Simulation summary

| compound | case | method | remark | surface segregation energy of a substitutional solute from bulk CuAl2 onto the CuAl2 fracture surface (< 0 when bound) [eV] |
|---|---|---|---|---|
| Zn substituting for Al at the coincidence interface of Al-terminated θ-CuAl2(001) with two sheets of graphene | one solute atom per 1.08 nm², matched at 3:20 surface cells, rotated by 15°, graphene strained by 3.5% and -0.4% | r²SCAN+rVV10 | not checked against measurements; an idealized interface, with no sites tried inside the graphene | -0.21 |